DFT results

Hg₂GeSe₄ (space group I4̄, no. 82), +1.5% biaxial strain in the (100) plane; DFT (r2SCAN); c-axis lattice parameter: 11.66 angstrom; mass per unit volume: 6.787 g/cm³; average nearest-neighbor distance: 2.474 angstrom; shortest Ge–neighbor distance in the first coordination shell: 2.383 angstrom; longest center-to-vertex distance in the Ge coordination polyhedron: 2.385 angstrom; strain perpendicular to the (100) plane: -1.668 %; vs experiment: unstrained Hg2GeSe4 (low-temperature tetragonal, I-4): density 7.231 g/cm³ (calculated from lattice parameters, X-ray); unstrained Hg2GeSe4 (tetragonal, low-temperature modification, I-4): c = 11.32 Å
RuTiSr₂O₆ (space group P4/mmm, no. 123), +2.4% biaxial strain in the (100) plane; DFT (r2SCAN); c-axis lattice parameter: 8.056 angstrom; mass per unit volume: 5.564 g/cm³; average nearest-neighbor distance: 2.130 angstrom; shortest Ru–neighbor distance in the first coordination shell: 1.938 angstrom; longest center-to-vertex distance in the Ru coordination polyhedron: 2.041 angstrom; strain perpendicular to the (100) plane: -1.191 %
ordered SnSe₀.₅Te₀.₅ (space group P4/mmm, no. 123), +2.25% biaxial strain in the (100) plane; DFT (r2SCAN); c-axis lattice parameter: 6.357 angstrom; mass per unit volume: 5.990 g/cm³; average nearest-neighbor distance: 3.113 angstrom; shortest Sn–neighbor distance in the first coordination shell: 3.113 angstrom; longest center-to-vertex distance in the Sn coordination polyhedron: 3.178 angstrom; strain perpendicular to the (100) plane: -1.527 %
GeSi₆C₇ (space group R3m, no. 160), +0.5% uniaxial strain along [11-20]; DFT-PBE; c-axis lattice parameter: 53.54 angstrom; mass per unit volume: 3.580 g/cm³; average nearest-neighbor distance: 1.902 angstrom; shortest C–neighbor distance in the first coordination shell: 1.883 angstrom; longest center-to-vertex distance in the C coordination polyhedron: 2.004 angstrom; mean ε_trans: -0.073 %
NbTaAl₂Sr₄O₁₂ (space group I4/mmm, no. 139); DFT-PBE (remark: doubtful); c-axis lattice parameter: 15.75 angstrom
tetragonal PbTiO3 (space group P4mm); rVV10 (remark: doubtful); c-axis lattice parameter: 4.455 angstrom; vs experiment: a = 3.902, c = 4.143 Å (tetragonal perovskite)
PdPtAsI (space group P3m1); DFT-PBE (remark: doubtful); c-axis lattice parameter: 6.684 angstrom
RuFe (space group P4/mmm, no. 123), +0.5% uniaxial strain along [100]; DFT-PBEsol (remark: doubtful); c-axis lattice parameter: 3.538 angstrom; mass per unit volume: 11.10 g/cm³; average nearest-neighbor distance: 2.539 angstrom; shortest Fe–neighbor distance in the first coordination shell: 2.539 angstrom; longest center-to-vertex distance in the Fe coordination polyhedron: 2.583 angstrom; mean ε_trans: -0.126 %
CoCdO₂ (space group R3̄m, no. 166), -1.2% biaxial strain in the (11-20) plane; DFT-PBEsol; c-axis lattice parameter: 15.91 angstrom; mass per unit volume: 7.757 g/cm³; average nearest-neighbor distance: 2.139 angstrom; shortest O–neighbor distance in the first coordination shell: 2.080 angstrom; longest center-to-vertex distance in the O coordination polyhedron: 2.334 angstrom; strain perpendicular to the (112̄0) plane: 2.112 %
NaH₂Sb₃O₉ (space group P1̄, no. 2); DFT (r2SCAN) (remark: doubtful); c-axis lattice parameter: 8.239 angstrom; mean first-shell distance at the Sb site: 1.948 angstrom
WGe2 (space group I4/mmm), +0.5% biaxial strain in the (100) plane; DFT-PBEsol; c-axis lattice parameter: 8.237 angstrom; mass per unit volume: 12.12 g/cm³; average nearest-neighbor distance: 2.684 angstrom; shortest W–neighbor distance in the first coordination shell: 2.696 angstrom; longest center-to-vertex distance in the W coordination polyhedron: 2.779 angstrom; strain perpendicular to the (100) plane: -0.331 %; vs experiment: WGe2 (MoSi2 type, I4/mmm): a = 3.32, c = 8.192 Å (Ge-rich limit of homogeneity range, quenched from 77 kbar synthesis, X-ray powder diffraction); unstrained WGe2 (MoSi2 type, I4/mmm): density 12.1 g/cm³ (X-ray density, Ge-rich limit of homogeneity range, X-ray powder diffraction)
Pd₂BaPAs (space group P4/mmm, no. 123), +1% biaxial strain in the (001) plane; DFT-PBEsol (remark: doubtful); c-axis lattice parameter: 11.30 angstrom